rhombohedral CaIn2PbBr6 (R3, No. 146) (uniaxial strain ∥ [0001]: +3%) was studied in DFT (r2SCAN), where its static ε_r equals 17.3. monoclinic ordered Sc0.25Ga0.25Al0.5N (Pm, No. 6) was studied in DFT (r2SCAN), where its calculated band gap E_g equals 3.46 eV. monoclinic TlSbF6 (C2/m, No. 12) ((001) plane strained biaxially by +1%) was studied in DFT (PBEsol), where its maximum first-shell bond length around antimony equals 1.910 angstrom. Within DFT (r2SCAN), rhombohedral ordered GaP0.75As0.25 (R-3m, No. 166) is found to have a ΔE_f of -0.04 eV/atom. Within DFT (PBEsol), rhombohedral NaTlBa2Br6 (R3, No. 146) is found to have a C33 of 16.65 GPa, a C44 of 5.46 GPa, a ν_H of 0.385, a polycrystalline longitudinal elastic wave velocity v_l of 2.277 km s⁻¹, a transverse elastic wave velocity in the polycrystal of 0.984 km s⁻¹ and a Debye temperature from elastic constants of 98.05 K. Within DFT (r2SCAN), rhombohedral ordered Mg0.75Zn0.25Se (R-3m, No. 166) is found to have a hole conductivity effective mass (directional harmonic mean) of 0.610 m₀. Within DFT (PBEsol), hexagonal YPd2Al3 (P6/mmm, No. 191) ((10-10) plane strained biaxially by +3%) is found to have a V/N of 17.9 Å³/atom. Within mBJ, rhombohedral AgSnP (R3m, No. 160) is found to have a hole conductivity effective mass (directional harmonic mean) of 0.429 m₀. Within PBEsol+D3(BJ), tetragonal ordered CdSe0.125Te0.875 (P-42m, No. 111) (remark: doubtful: it includes the strain energy of another functional's geometry) is found to have a ΔE_f of -0.29 eV/atom. rock-salt ZrN (-2.4% biaxial strain parallel to (111), zero out-of-plane strain) was studied in hybrid DFT (HSE06) (remark: without LO-TO splitting), where its top zone-centre optical mode equals 557 1/cm. Within PET-MAD-S 1.6 (machine-learned potential), HfPt2Ga (P63/mmc) (on the lattice of TiPt2Ga) (remark: without LO-TO splitting) is found to have a top zone-centre optical mode of 242 1/cm. Within DFT (LDA), tetragonal CaLa (P4/nmm, No. 129) is found to have a V/N of 35.5 Å³/atom. Within SevenNet-l3i5+D3(BJ) (machine-learned potential), tetragonal NaInPbO4 (I-4, No. 82) is found to have a C44 of 15.11 GPa, a ν_H of 0.395, a polycrystalline longitudinal elastic wave velocity v_l of 2.780 km s⁻¹, a transverse elastic wave velocity in the polycrystal of 1.156 km s⁻¹ and a Debye temperature from elastic constants of 145.8 K. Within hybrid DFT (HSE06), rhombohedral RhSc3S6 (R-3, No. 148) is found to have a ΔE_f of -1.70 eV/atom. Within DFT (PBEsol), AlPt2Si2 (C2/m) is found to have a ΔE_f of -0.59 eV/atom. rhombohedral GaBAs2 (R3m, No. 160) was studied in DFT (PBEsol), where its calculated E_g^dir equals 0.337 eV. Within MACE-MPA-0 (machine-learned potential), hexagonal Ti4AsN2S (P-6m2, No. 187) is found to have a bulk modulus K of 201 GPa. Within hybrid DFT (HSE06), LiBa2AgP2 (P-6m2) (on the lattice of LiBa2AgAs2) is found to have a calculated band gap E_g of 1.30 eV. Zr2VMo2 (R-3m) was studied in BLYP, where its V/N equals 18.4 Å³/atom. tetragonal Mo2Ag2Cu (I4mm, No. 107) (+2.4% [001] uniaxial strain, lateral dimensions fixed) was studied in DFT (PBEsol), where its lowest optical phonon frequency at Γ (imaginary shown as negative) equals 73.85 1/cm. Within DFT (r2SCAN), trigonal AgPd (P3m1, No. 156) is found to have a (ρλ)_ab of 7.803 10⁻¹⁶ Ω m² and a c-axis resistivity–mean free path product of 16.52 10⁻¹⁶ Ω m². tetragonal IrB (I41md, No. 109) was studied in DFT (PBEsol), where its V/N equals 10.5 Å³/atom. trigonal BaCoSiO6 (P312, No. 149) was studied in DFT (PBEsol) (remark: not the ground state), where its magnetic moment equals 0.32 μ_B/atom. tetragonal LaYV2O8 (I-4m2, No. 119) was studied in DFT (PBEsol) (remark: doubtful), where its hole conductivity effective mass (directional harmonic mean) equals 1.509 m₀. Measurements on SrCO3 (strontianite, Pnma) find a formation enthalpy of -1218.7 kJ/mol (298 K). Within r2SCAN+D3(BJ), monoclinic SrCO3 (C2/m, No. 12) is found to have a ΔE_f of -2.47 eV/atom. monoclinic ordered In0.75Ga0.25P0.75As0.25 (Pm, No. 6) ((001) plane strained biaxially by -1.5%) was studied in hybrid DFT (HSE06), where its a-axis length equals 5.757 angstrom, its b lattice parameter equals 4.061 angstrom, its length of lattice vector c equals 8.360 angstrom, its mass density equals 4.945 g cm⁻³, its mean nearest-neighbour distance equals 2.462 angstrom and its shortest center-to-vertex distance in the In coordination polyhedron equals 2.522 angstrom. K3AgTe (P63/m) was studied in DFT (r2SCAN), where its calculated band gap E_g equals 0.00 eV. Within DFT (PBEsol), trigonal AgIn2GaF6 (P-3m1, No. 164) (remark: without LO-TO splitting) is found to have a top zone-centre optical mode of 483 1/cm. Within DFT (PBEsol), TaMo8 (I4/mmm) (at 1.5 GPa) is found to have a V/N of 15.5 Å³/atom. MnInAl2 (I4/mmm) was studied in r2SCAN-L, where its magnetic moment equals 0.51 μ_B/atom. ScGa3Al2 (P-3m1) was studied in hybrid DFT (HSE06), where its calculated band gap E_g equals 0.00 eV. triclinic MgIn2SeS3 (P1, No. 1) (+3.6% [100] uniaxial strain, lateral dimensions fixed) was studied in DFT (r2SCAN), where its ΔE vs. the undeformed cell equals 4.309 meV per atom and its tension-positive uniaxial stress equals 1.434 GPa.